First-principles data

β-phase Si3N4(0001) covered by 6.0 OH and 6.0 NH per nm², H2O adsorbed on a full inhibitor layer of bis(dimethylamino)dimethylsilane (bound by SiMe2(NMe2)2 + H* → SiC4H12N* + C2H7N; 2.0 per nm²), 1.50 nm² cell
functional: r2SCAN+rVV10
remark: the slab has a lower form
minimum interatomic distance between H of the adsorbed molecule and N of the substrate surface: 1.66 Å
minimum interatomic distance between O of the adsorbed molecule and H of the substrate surface: 1.66 Å
minimum interatomic distance between H of the adsorbed molecule and O of the substrate surface: 2.21 Å
maximum relative elongation of the molecule's O–H bonds on adsorption: 5 %
q_Bader of the adsorbed molecule: -0.03 e